DFT results

We ran transition-state theory on optB88-vdW//r2SCAN+rVV10 on the reaction O-H* + HfCl4 → O-HfCl3* + HCl at a full inhibitor layer of butylphosphonic acid (bound by BuPO3H2 + OH* → PC4H10O3* + H2O; 3.4 per nm²), less one molecule per cell, on a-SiO2 (4.1 OH/nm²) (1.45 nm² cell, gas at 10 Pa) (remark: not checked against measurements; one patch of a glass that a learned potential made; the slab has a lower form; with estimated vibrations) and found that its log10 of the net turnover frequency in s⁻¹ at 150 °C, neglecting competing reactions is -2.5, its log10 of the net turnover frequency in s⁻¹ at 250 °C, neglecting competing reactions is 0.5 and its log10 of the net turnover frequency in s⁻¹ at 350 °C, neglecting competing reactions is 2.5.
We ran transition-state theory on r2SCAN+rVV10 on the reaction O-H* + MoF6 → O-MoF5* + HF on a-Ta2O5 (4.7 OH/nm²) (1.27 nm² cell, gas at 10 Pa) (remark: this method missed its lab check on sticking probabilities; a lower path may exist; a proton moves first, over the path's highest saddle; includes a surface proton's move; one patch of a glass that a learned potential made; other bonds change too; the slab has a lower form) and found that its log10 of the net turnover frequency in s⁻¹ at 150 °C, neglecting competing reactions is 4.2, its log10 of the net turnover frequency in s⁻¹ at 250 °C, neglecting competing reactions is 4.2, its log10 of the net turnover frequency in s⁻¹ at 350 °C, neglecting competing reactions is 4.2 and its log10 of the net turnover frequency in s⁻¹ at 450 °C, neglecting competing reactions is 4.1.
When the reaction HfCl4 → HfCl3* + Cl* at a full inhibitor layer of iodoethane (bound by EtI → C2H5* + I*; 2.7 per nm²), less one molecule per cell, on clean Cu(111) (1.48 nm² cell, gas at 10 Pa) is calculated with transition-state theory on r2SCAN+rVV10 (remark: not checked against measurements; the product can fall back, so it assumes a further step that takes 1 s; with estimated vibrations), the log10 of the net turnover frequency in s⁻¹ at 150 °C, neglecting competing reactions is -1.4, the log10 of the net turnover frequency in s⁻¹ at 250 °C, neglecting competing reactions is -1.3 and the log10 of the net turnover frequency in s⁻¹ at 350 °C, neglecting competing reactions is -2.8.
We ran transition-state theory on ωB97M-V//r2SCAN+rVV10 on the reaction NH2* + butanal → N=C4H8* + H2O on amorphous Si3N4 with surface densities of 4.3 NH2 and 4.3 NH per nm² (1.16 nm² cell, gas at 10 Pa) (remark: r2SCAN+rVV10 missed its lab check on sticking probabilities; its edge-sharing tetrahedra may be unusually reactive; one patch of a glass that a learned potential made; the slab has a lower form; with estimated vibrations) and found that its log10 of the net turnover frequency in s⁻¹ at 150 °C, neglecting competing reactions is -13.5, its log10 of the net turnover frequency in s⁻¹ at 250 °C, neglecting competing reactions is -11.2, its log10 of the net turnover frequency in s⁻¹ at 350 °C, neglecting competing reactions is -9.7 and its log10 of the net turnover frequency in s⁻¹ at 450 °C, neglecting competing reactions is -8.5.
We ran transition-state theory on HSE06-D3(BJ)//r2SCAN+rVV10 on the reaction O-H* + HfCl4 → O-HfCl3* + HCl at a full inhibitor layer of butylphosphonic acid (bound by BuPO3H2 + OH* → PC4H10O3* + H2O; 3.4 per nm²) on a-TiO2 (4.1 OH/nm²) (1.46 nm² cell, gas at 10 Pa) (remark: not checked against measurements; a surface atom is drawn up, over an unknown barrier; from a constrained structure, not a true saddle; one patch of a glass that a learned potential made; other bonds change too; with estimated vibrations) and found that its log10 of the net turnover frequency in s⁻¹ at 150 °C, neglecting competing reactions is -26.6, its log10 of the net turnover frequency in s⁻¹ at 250 °C, neglecting competing reactions is -19.1 and its log10 of the net turnover frequency in s⁻¹ at 350 °C, neglecting competing reactions is -14.1.
We ran transition-state theory on optB88-vdW//r2SCAN+rVV10 on the reaction HfCl4 → HfCl3* + Cl* at a full inhibitor layer of ethanethiol (bound by EtSH → C2H5S* + ½ H2; 6.3 per nm²) on bare Ru(0001) (1.57 nm² cell, gas at 10 Pa) (remark: not checked against measurements; a higher saddle may lie on the way; from a constrained structure, not a true saddle; the inhibitors move aside, over an unknown barrier; with estimated vibrations) and found that its log10 of the net turnover frequency in s⁻¹ at 150 °C, neglecting competing reactions is -34.0, its log10 of the net turnover frequency in s⁻¹ at 250 °C, neglecting competing reactions is -27.6 and its log10 of the net turnover frequency in s⁻¹ at 350 °C, neglecting competing reactions is -23.6.
We ran transition-state theory on r2SCAN+rVV10 on the reaction Hf(NMe2)4 → C8H23HfN4* + H* (by C-H scission; Hf(NMe2)4 = tetrakis(dimethylamido)hafnium) at a full inhibitor layer of acetic acid (bound by AcOH → C2H3O* + O* + ½ H2; 3.9 per nm²), less one molecule per cell, on clean Mo(110) (1.54 nm² cell, gas at 10 Pa) (remark: not checked against measurements; an unconfirmed saddle; assumes that the H is carried off; with estimated vibrations) and found that its log10 of the net turnover frequency in s⁻¹ at 150 °C, neglecting competing reactions is 4.1, its log10 of the net turnover frequency in s⁻¹ at 250 °C, neglecting competing reactions is 4.1 and its log10 of the net turnover frequency in s⁻¹ at 350 °C, neglecting competing reactions is 4.0.
We ran transition-state theory on ωB97M-V//r2SCAN+rVV10 on the reaction Mo(CO)6 → Mo(CO)5* + CO at a full inhibitor layer of 1,2,4-triazole (bound by triazole + OH* → C2H2N3* + H2O; 2.7 per nm²) on a-Al2O3 (7.2 OH/nm²) (1.11 nm² cell, gas at 10 Pa) (remark: not checked against measurements; one patch of a glass that a learned potential made; the slab has a lower form; with estimated vibrations) and found that its log10 of the net turnover frequency in s⁻¹ at 150 °C, neglecting competing reactions is -10.0, its log10 of the net turnover frequency in s⁻¹ at 250 °C, neglecting competing reactions is -8.2 and its log10 of the net turnover frequency in s⁻¹ at 350 °C, neglecting competing reactions is -7.0.
We ran transition-state theory on rev-vdW-DF2//r2SCAN+rVV10 on the reaction HBpin → B(pin)* + H* (HBpin = pinacolborane) on clean TiN(100) (1.16 nm² cell, gas at 10 Pa) (remark: this method missed its lab check on sticking probabilities; the product can fall back, so it assumes a further step that takes 1 s; with estimated vibrations) and found that its log10 of the net turnover frequency in s⁻¹ at 150 °C, neglecting competing reactions is -8.5, its log10 of the net turnover frequency in s⁻¹ at 250 °C, neglecting competing reactions is -7.5, its log10 of the net turnover frequency in s⁻¹ at 350 °C, neglecting competing reactions is -8.3 and its log10 of the net turnover frequency in s⁻¹ at 450 °C, neglecting competing reactions is -8.9.
When the reaction HfCp2Cl2 → C10H9Cl2Hf* + H* (by C-H scission; HfCp2Cl2 = dichlorobis(cyclopentadienyl)hafnium) at a full inhibitor layer of bis(dimethylamino)dimethylsilane (bound by SiMe2(NMe2)2 → SiC4H12N* + C2H6N*; 1.3 per nm²) on clean W(110) (1.48 nm² cell, gas at 10 Pa) is calculated with transition-state theory on optB88-vdW//r2SCAN+rVV10 (remark: not checked against measurements; assumes that the H is carried off; the inhibitors move aside, over an unknown barrier; with estimated vibrations), the log10 of the net turnover frequency in s⁻¹ at 150 °C, neglecting competing reactions is -12.3, the log10 of the net turnover frequency in s⁻¹ at 250 °C, neglecting competing reactions is -10.3 and the log10 of the net turnover frequency in s⁻¹ at 350 °C, neglecting competing reactions is -8.9.
We ran transition-state theory on r2SCAN+rVV10 on the reaction OH* + Hacac → acac* + H2O (Hacac = acetylacetone (enol)) on OH-covered Cu2O(100) (5.6 bridging OH per nm²), a model for native Cu oxide (1.43 nm² cell, gas at 10 Pa) (remark: this method missed its lab check on sticking probabilities) and found that its log10 of the net turnover frequency in s⁻¹ at 150 °C, neglecting competing reactions is 1.4, its log10 of the net turnover frequency in s⁻¹ at 250 °C, neglecting competing reactions is 1.0, its log10 of the net turnover frequency in s⁻¹ at 350 °C, neglecting competing reactions is 0.8 and its log10 of the net turnover frequency in s⁻¹ at 450 °C, neglecting competing reactions is 0.6.
When the reaction Ru(EtCp)(NC4H4) → C11H12NRu* + H* (by C-H scission; Ru(EtCp)(NC4H4) = (ethylcyclopentadienyl)(pyrrolyl)ruthenium) on native oxide of molybdenum, modeled as amorphous MoO3 with 4.1 OH per nm² (1.46 nm² cell, gas at 10 Pa) is calculated with transition-state theory on HSE06-D3(BJ)//r2SCAN+rVV10 (remark: r2SCAN+rVV10 missed its lab check on sticking probabilities; an upper limit; from a constrained structure, not a true saddle; its electronic state is in doubt; one patch of a glass that a learned potential made; with estimated vibrations), the log10 of the net turnover frequency in s⁻¹ at 150 °C, neglecting competing reactions is -30.0, the log10 of the net turnover frequency in s⁻¹ at 250 °C, neglecting competing reactions is -23.9, the log10 of the net turnover frequency in s⁻¹ at 350 °C, neglecting competing reactions is -20.3 and the log10 of the net turnover frequency in s⁻¹ at 450 °C, neglecting competing reactions is -17.7.
When the reaction [C2H3O2]* + HfCl4 → Cl* + [C2H3O2]HfCl3* at a full inhibitor layer of acetic acid (bound by AcOH + OH* → C2H3O2* + H2O; 3.8 per nm²), less one molecule per cell, on disordered RuO2 layer on Ru(0001), with 3.8 OH per nm² (a model of ruthenium's native oxide) (1.57 nm² cell, gas at 10 Pa) is calculated with transition-state theory on rev-vdW-DF2//r2SCAN+rVV10 (remark: not checked against measurements; its electronic state is in doubt; one patch of a glass that a learned potential made; the product can fall back, so it assumes a further step that takes 1 s; the reference layer relaxed to a lower form; with estimated vibrations), the log10 of the net turnover frequency in s⁻¹ at 150 °C, neglecting competing reactions is -1.8, the log10 of the net turnover frequency in s⁻¹ at 250 °C, neglecting competing reactions is -3.0 and the log10 of the net turnover frequency in s⁻¹ at 350 °C, neglecting competing reactions is -4.9.
We ran transition-state theory on rev-vdW-DF2//r2SCAN+rVV10 on the reaction Ru(tmm)(CO)3 → Ru(tmm)(CO)2* + CO (Ru(tmm)(CO)3 = tricarbonyl(trimethylenemethane)ruthenium) at a full inhibitor layer of bis(dimethylamino)dimethylsilane (bound by SiMe2(NMe2)2 + H* → SiC4H12N* + C2H7N; 1.7 per nm²) on a-HfO2 (6.7 OH/nm²) (1.19 nm² cell, gas at 10 Pa) (remark: not checked against measurements; one patch of a glass that a learned potential made; with estimated vibrations) and found that its log10 of the net turnover frequency in s⁻¹ at 150 °C, neglecting competing reactions is -21.7, its log10 of the net turnover frequency in s⁻¹ at 250 °C, neglecting competing reactions is -17.7 and its log10 of the net turnover frequency in s⁻¹ at 350 °C, neglecting competing reactions is -14.9.